Simulation summary

rev-vdW-DF2 run on cluster of 2 Pd atoms on Si(111) with each top Si atom bonded to one CH3, lowest-energy structure found, unreacted with the surface (remark: the same calculation in r2SCAN+rVV10 missed its lab check; may include a change of the surface itself; an atom lies within the surface; the lowest form lies wholly beneath the top layer; a much lower form may have been missed; rests on an intact structure that is metastable against reacting with the surface; a lower structure may have been missed; the heaped form may be barely stable, or a saddle; the flat form isn't level) finished: binding energy per atom against isolated adatoms (positive if bound) = 0.07 eV, energy to detach one atom as an isolated adatom = 0.14 eV
HSE06+D3(BJ)//r²SCAN+rVV10 run on Ag_2/ML-MoSe2 (ML = monolayer), lowest-energy structure found, unreacted with the surface (remark: the same calculation in r2SCAN+rVV10 missed its lab check) finished: binding energy per atom against isolated adatoms (positive if bound) = 0.49 eV, energy to detach one atom as an isolated adatom = 0.98 eV, binding energy per atom against free atoms (positive if bound) = 1.36 eV